DFT results

hybrid DFT (HSE06) predicts that rhombohedral ClLa2N [R-3m] has an elastic constant C13 of 51.29 GPa, an elastic constant C33 of 104.3 GPa, an elastic constant C44 of 48.29 GPa, a Poisson's ratio (Hill average) of 0.274, a longitudinal speed of sound in a polycrystal of 4.460 km/s and a transverse speed of sound in a polycrystal of 2.488 km/s.

DFT-PBEsol predicts that CsAgH3 [I4/mmm] has an elastic constant C13 of 13.74 GPa, an elastic constant C33 of 22.39 GPa, an elastic constant C44 of 12.52 GPa, a Poisson's ratio (Hill average) of 0.298, a longitudinal speed of sound in a polycrystal of 2.177 km/s and a transverse speed of sound in a polycrystal of 1.167 km/s.

DFT (LDA) predicts that rhombohedral La2O6SnSr [R-3] has an elastic constant C13 of 45.41 GPa, an elastic constant C33 of 144.0 GPa, an elastic constant C44 of 38.78 GPa, a Poisson's ratio (Hill average) of 0.296, a longitudinal speed of sound in a polycrystal of 5.130 km/s and a transverse speed of sound in a polycrystal of 2.762 km/s.

DFT-PBEsol predicts that rhombohedral AlInMgO4 [R3m] has an elastic constant C13 of 113.9 GPa, an elastic constant C33 of 267.6 GPa, an elastic constant C44 of 69.68 GPa, a Poisson's ratio (Hill average) of 0.322, a longitudinal speed of sound in a polycrystal of 7.243 km/s and a transverse speed of sound in a polycrystal of 3.714 km/s.

HSE06+D3(BJ) gives trigonal S3TeVZr [P3m1] an elastic constant C13 of 12.68 GPa, an elastic constant C33 of 53.37 GPa, an elastic constant C44 of 16.33 GPa, a largest spin moment on one atom of 1.746 μB and a Poisson's ratio (Hill average) of 0.247.

vdW-DF3-opt1 predicts that tetragonal silver aluminium telluride [P42/m] has an elastic constant C13 of 4.33 GPa, an elastic constant C33 of 28.22 GPa, an elastic constant C44 of 1.49 GPa and a Poisson's ratio (Hill average) of 0.339.

GAM predicts that tetragonal Ba2BrClO2Zn [I4mm] has an elastic constant C13 of 19.73 GPa, an elastic constant C33 of 34.98 GPa, an elastic constant C44 of 13.46 GPa, a Poisson's ratio (Hill average) of 0.282, a longitudinal speed of sound in a polycrystal of 3.549 km/s and a transverse speed of sound in a polycrystal of 1.954 km/s.

r2SCAN+rVV10 gives rhombohedral thallium tin triiodide [R-3] an elastic constant C13 of 16.17 GPa, an elastic constant C33 of 20.48 GPa, an elastic constant C44 of 4.08 GPa, a Poisson's ratio (Hill average) of 0.451, a longitudinal speed of sound in a polycrystal of 1.837 km/s and a transverse speed of sound in a polycrystal of 0.547 km/s.